First-principles data

* reduced-density amorphous InGaZnO4 (ρ = 4.75 g cm⁻³), O atom (bonded to 1 In and 2 Ga; 3.10 Å from the defect) at interstitial H (charge +1; as a hydroxyl; nearest metals Ga at 2.4 Å, In at 2.7 Å, Ga at 3.3 Å, Zn at 3.5 Å and Ga at 3.7 Å): LAK on r2SCAN geometries (remark: such values missed their lab check; a learned potential made the glass) quadrupole coupling C_Q of ¹⁷O 3.41 MHz
* elementary step *AlO → *Al + *O on Mo(111): RPBE//rev-vdW-DF2 (remark: this method puts whole depositions too far uphill) reaction energy (each species adsorbed separately) 0.14 eV
* freestanding Hf0.5Zr0.5O2 membrane with (100) faces and 8 cation layers, derived from the tetragonal P42/nmc polymorph, 1 NH-for-O substitution(s) per 37 Å² surface cell on each side, layer-by-layer Hf/Zr ordering, indices of the 3.6 × 3.6 × 5.2 Å bulk cell: r2SCAN on r2SCAN+rVV10 geometries (remark: not checked against measurements) energy of the crystal that it was cut from relative to the bulk monoclinic (P21/c) phase 113.7 meV per cation
* a-SiO2 with an OH site density of 4.1 sites/nm², reaction O-H* + Mo(cht)(CO)3 → O-Mo(CO)3(cht·H)* (Mo(cht)(CO)3 = tricarbonyl(cycloheptatriene)molybdenum) at a full inhibitor layer of (dimethylamino)trimethylsilane (bound by SiMe3(NMe2) + H* → SiC3H9* + C2H7N; 2.8 per nm²), less one molecule per cell,, slab cell with a surface area of 1.45 nm²: HSE06-D3(BJ)//r2SCAN+rVV10 (remark: not checked against measurements; from a constrained structure, not a true saddle; one patch of a glass that a learned potential made; the slab has a lower form) transition-state energy (relative to the separated reactants) 0.79 eV, activation barrier (from the adsorbed state) 1.62 eV, shift of the transition-state energy by the inhibitor (inhibited less uninhibited surface, each at its best site) 0.81 eV
* Si, S–O complex (S_{Si}–O_{i}), charge +1, spin 1/2, about C1 symmetry, nucleus: Si with 4 Si at 2.35 to 2.36 Å, 5.78 Å from the atom with the most spin: PBEsol on HSE06 geometries (remark: the isotropic part lacks core polarization) isotropic ²⁹Si hyperfine coupling a -28.0 MHz, axial ²⁹Si hyperfine coupling b (A∥ = a + 2b) -1.53 MHz
* cubic Al1 Ni3 [Pm-3m], hydrogen trapped by the nickel vacancy: r2SCAN+rVV10 on rescaled r2SCAN geometries (remark: not checked against measurements; run without spin, though r2SCAN would give the crystal moments) log10 of the vacancies per host atom needed to trap half of the H (100 °C) -4.8, log10 of the vacancies per host atom needed to trap half of the H (400 °C) -3.1, log10 of the vacancies per host atom needed to trap half of the H (800 °C) -2.3
* surface decomposition of C2H2* to CHC* + H* on the Si termination of TiSi2(111) in the C54 phase: r2SCAN+rVV10//rev-vdW-DF2 (remark: the same calculation in rev-vdW-DF2 missed its lab check) activation barrier from the adsorbed reactant 1.89 eV, energy of the transition state relative to the gas-phase reactant -0.72 eV
* zinc-blende GeSi [F-43m], Sn substitutional on Ge (SnGe), ordered structure, neutral charge state, defect concentration 1×10²⁰ cm⁻³: r2SCAN + T-matrix and Boltzmann transport (remark: this method missed its lab check; the real, disordered material conducts heat much less well) mean phonon-defect scattering rate from the force-constant change alone (0.5 THz) 0.00068 ns⁻¹, mean phonon-defect scattering rate from the force-constant change alone (1 THz) 0.011 ns⁻¹, mean phonon-defect scattering rate from the force-constant change alone (1.5 THz) 0.066 ns⁻¹, mean phonon-defect scattering rate from the force-constant change alone (2 THz) 0.37 ns⁻¹, mean phonon-defect scattering rate from the force-constant change alone (3 THz) 12 ns⁻¹, mean phonon-defect scattering rate from the force-constant change alone (4 THz) 8.9 ns⁻¹
* tantalum adatom on a free-standing trigonal-prismatic (2H) WSe2 monolayer: r2SCAN+rVV10 (remark: the same atoms are lower as another defect; such values missed their lab check) transition level above valence band (+1/0) 0.74 eV, transition level below conduction band (+1/0) 0.96 eV, transition level relative to the vacuum level (+1/0) -4.61 eV, transition level above valence band (0/-1) 1.51 eV, transition level below conduction band (0/-1) 0.19 eV, transition level relative to the vacuum level (0/-1) -3.83 eV
* gaseous GeF(OH)⁺, doublet, cation of: fluoro(hydroxo)germanium: ωB97X-D3(BJ) Ge-F distance 1.681 Å, Ge-O distance 1.719 Å, F-Ge-O angle 113 degrees
* Zr vacancy on the Si/Zr-terminated (001) surface of CrB-type ZrSi, surface reconstruction not considered: RPBE (remark: not checked against measurements; uses lower magnetic states in which it wasn't relaxed; this ideal face wouldn't be stable in equilibrium) effective formation energy (against the bulk, stoichiometric crystal at 300 °C) 0.56 eV
* indium gallium oxide (amorphous, 1 In per 1 Ga), O atom (bonded to 1 In and 3 Ga; 2.99 Å from the defect) at interstitial H (charge +1; as a hydroxyl; nearest metals Ga at 2.4 Å, In at 2.6 Å, In at 2.6 Å, In at 2.9 Å and In at 3.2 Å): r2SCAN (remark: not checked against measurements; a learned potential made the glass; without the cell's charged background, about 0.2 eV higher per unit of positive charge; with the core hole its sign may differ) initial-state O 1s binding-energy shift (relative to its element's mean in the defect-free film) 0.11 eV, initial-state O 1s binding-energy shift (relative to the same atom without the defect) 0.37 eV
* reaction Ni(cyclo[CCHCHCHCH])(Cp)* → Ni(Cp)* + cyclo[CCHCHCHCH]* on Al/Ni-terminated NiAl(110): optB88-vdW//rev-vdW-DF2 (remark: this method puts whole depositions too far uphill) reaction energy (each species adsorbed separately) -0.18 eV
* bare Cu(111), reaction [C5H4N]* + Hf(OtBu)4 → OtBu* + [C5H4N]Hf(OtBu)3* (Hf(OtBu)4 = tetrakis(tert-butoxo)hafnium) at a full inhibitor layer of pyridine (bound by pyridine → C5H4N* + ½ H2; 4.7 per nm²), less one molecule per cell,, 1.48 nm² cell, gas at 10 Pa: transition-state theory on optB88-vdW//r2SCAN+rVV10 (remark: not checked against measurements; a surface atom is drawn up, over an unknown barrier; from a constrained structure, not a true saddle; the final products' energy is unknown; with estimated vibrations) log10 of the net rate per site in s⁻¹, ignoring competing reactions (150 °C) -23.7, log10 of the net rate per site in s⁻¹, ignoring competing reactions (250 °C) -20.0, log10 of the net rate per site in s⁻¹, ignoring competing reactions (350 °C) -17.5
* CH3CHC* → CH2CHC* + H* step on the Si-terminated IrSi(011) slab (axes b < a < c): harmonic transition-state theory on r2SCAN+rVV10//rev-vdW-DF2 (remark: the same calculation in rev-vdW-DF2 missed its lab check on barriers) log10 of the forward rate constant in s⁻¹ (200 °C) 3.0, log10 of the forward rate constant in s⁻¹ (300 °C) 4.7, log10 of the forward rate constant in s⁻¹ (400 °C) 5.9, log10 of the backward rate constant in s⁻¹ (300 °C, per site at unit coverages) 2.7
* dissociative electron capture by gaseous AlH2(OH) to give AlH(OH) + H⁻: CCSD(T)//ωB97X-D3(BJ) (remark: not checked against measurements) thermochemical threshold energy at 0 K 2.88 eV
* a-InGaZnO (In:Ga:Zn = 3:1:1), O atom (bonded to 3 In and 1 Ga; to 2 In and 1 Ga without the defect; 3.31 Å from the defect) at an O vacancy holding two H (charge +2; as one H on metal and a hydroxyl; the missing O was bonded to 3 In and 1 Ga; nearest metals Ga at 1.7 Å, In at 2.3 Å, In at 2.6 Å, In at 2.9 Å and In at 3.3 Å): HSE06 on r2SCAN geometries (remark: such values missed their lab check; a learned potential made the glass) quadrupole coupling C_Q of ¹⁷O 3.31 MHz
* W adatom at a close-packed Ag(100) step: r2SCAN+rVV10 (remark: this method missed its lab check on metal adatoms; the adatom is metastable, as it's lower once it enters or rearranges the surface) adsorption energy at the step's foot, from the free atom (negative if bound) -3.228 eV
* β-Si3N4 (0001) surface with NH2 and NH densities of 6.0 and 6.0 nm⁻², respectively, reaction N-H* + SiH2Cl2 → N-SiH2Cl* + HCl (first ligand exchange), lateral cell area of 1.50 nm²: ωB97M-V//r2SCAN+rVV10 (remark: r2SCAN+rVV10 missed its lab check on barriers; the saddle may be that of another motion) activation barrier (from the adsorbed state) 0.39 eV, transition-state energy (relative to the separated reactants) -0.15 eV, reverse barrier (from the adsorbed products) 0.48 eV, overall barrier (largest rise from any state to a later one, desorption included) 0.63 eV
* free-standing wurtzite (P6_3mc) ZnO(11-20) slab with 10 cation layers, 3 HF adsorbed on each surface per 29 Å² cell: PBEsol on r2SCAN+rVV10 geometries (remark: not checked against measurements; sensitive to the arrangement of H) magnitude of the difference between its faces' vacuum levels 0.00 eV
* entrance-channel complex of the gas-phase Al(CH3)2Cl + AlH3 → AlH(CH3)Cl + AlH2(CH3) exchange reaction, singlet state: r2SCAN-D4//ωB97X-D3(BJ) (remark: not checked against measurements) enthalpy at 298 K relative to the separated reactants -140.2 kJ/mol
* the aqueous equilibrium [Ge(OH)5]⁻ + C6H8O7 ⇌ [Ge(C6H5O7)(OH)2(H2O)]⁻ + 2 H2O, ligand, in any protonation state: citrate: ωB97M-V/SMD//B3LYP-D4 with no outer waters (remark: not checked against measurements, and ωB97M-V/SMD's mean absolute error on binding constants is 8.1 log units) log10 of the equilibrium constant at 25 °C 12.5, standard Gibbs energy of reaction at 25 °C -71.5 kJ/mol
* aqueous conversion of [Fe(NH2OH)(H2O)5]²⁺ (octahedral, quintet, ligand bound by 1 O on N, protonated at amine N) to [Fe(NH2OH)(H2O)5]²⁺ (octahedral, quintet, ligand bound by 1 O on NH, protonated at coordinated O on N), ligand, in any protonation state: hydroxylamine: LC-ωPBE-D3(BJ)/SMD//B3LYP-D4 with no outer waters (remark: not checked against measurements) standard Gibbs energy change at 25 °C 21.1 kJ/mol
* a-InGaZnO (In:Ga:Zn = 2:2:1), O atom (bonded to 2 In and 1 Ga at 1.93 to 2.17 Å), quenched sample no. 6, free of defects: LAK on r2SCAN geometries (remark: such values missed their lab check; a learned potential made the glass) quadrupole coupling C_Q of ¹⁷O 4.62 MHz